According to r2SCAN + T-matrix, Au(C) in cubic diamond (carbon) (q = -1, spin state 2S = 2) (remark: not checked against measurements; leaves out scattering by the defect's spin or reorientation; rough, as its spin state depends on the k-points) has a resonant phonon-scattering frequency of 3.2 THz.